Crystal & Symmetry & System & Functional & Calculated gap between filled and empty levels [eV] \\
\hline
In$_8$P$_2$SnAs$_5$ & P2 & middle dopant–dopant configuration & HSE & 0.000 \\
Si$_5$Ge$_4$Sn & C2 & Sb$_\text{Sn}$ center, Sb doping level: 25% & HSE & 0.000 \\